Simulation summary

r2SCAN + spin-orbit coupling run on La₃AgSiS₇ (No. 173), electrons finished: Seebeck coefficient (1e+21 cm⁻³ doping, 300 K) = -17 μV/K
HSE06 + spin-orbit coupling run on La₃AgSnS₇ (No. 173), electrons finished: Seebeck coefficient (1e+21 cm⁻³ doping, 300 K) = -71 μV/K
HSE06 + spin-orbit coupling run on Ge2Sb2Se5 (P-3m1), electrons finished: Seebeck coefficient (1e+18 cm⁻³ doping, 300 K) = 8 μV/K
r2SCAN + spin-orbit coupling run on Hf₃Ir₅B₂ (No. 127), electrons (remark: The undoped crystal's own electrons and holes change the coefficient by 10 μV/K or more up to 10²¹ per cm³ at 300 K, up to 10²¹ at 600 K and up to 10²¹ at 900 K, and the second set's often at heavier doping and lower temperature too. Those values hang on the overlap, and on giving electrons and holes the same relaxation time. r2SCAN can close a real gap. HSE06 gives these bands no gap) finished: Seebeck coefficient (1e+18 cm⁻³ doping, 300 K) = -1 μV/K, Seebeck coefficient (1e+19 cm⁻³ doping, 300 K) = -1 μV/K, Seebeck coefficient (1e+20 cm⁻³ doping, 300 K) = -1 μV/K, Seebeck coefficient (1e+21 cm⁻³ doping, 300 K) = -1 μV/K
HSE06 + spin-orbit coupling run on BaF4 (P21/m), holes finished: Seebeck coefficient (1e+18 cm⁻³ doping, 300 K) = 778 μV/K, Seebeck coefficient (1e+19 cm⁻³ doping, 300 K) = 580 μV/K, Seebeck coefficient (1e+20 cm⁻³ doping, 300 K) = 382 μV/K, Seebeck coefficient (1e+21 cm⁻³ doping, 300 K) = 184 μV/K
HSE06 + spin-orbit coupling run on hexagonal LaCl₃ (No. 176), electrons finished: Seebeck coefficient (1e+18 cm⁻³ doping, 300 K) = -523 μV/K, Seebeck coefficient (1e+19 cm⁻³ doping, 300 K) = -327 μV/K, Seebeck coefficient (1e+20 cm⁻³ doping, 300 K) = -146 μV/K, Seebeck coefficient (1e+21 cm⁻³ doping, 300 K) = -42 μV/K
HSE06 + spin-orbit coupling run on Li₆WN₄ (No. 137), electrons finished: Seebeck coefficient (1e+18 cm⁻³ doping, 300 K) = -645 μV/K, Seebeck coefficient (1e+19 cm⁻³ doping, 300 K) = -448 μV/K, Seebeck coefficient (1e+20 cm⁻³ doping, 300 K) = -258 μV/K, Seebeck coefficient (1e+21 cm⁻³ doping, 300 K) = -113 μV/K
r2SCAN + spin-orbit coupling run on BiSb3Te6 (R3m), holes (remark: The undoped crystal's own electrons and holes change the coefficient by 10 μV/K or more up to 10¹⁹ per cm³ at 300 K, up to 10¹⁹ at 600 K and up to 10²⁰ at 900 K, and the second set's often at heavier doping and lower temperature too. Those values hang on the gap, and on giving electrons and holes the same relaxation time. r2SCAN usually makes a gap too narrow. HSE06 gives these bands a gap of 0.13 eV) finished: Seebeck coefficient (1e+21 cm⁻³ doping, 300 K) = 13 μV/K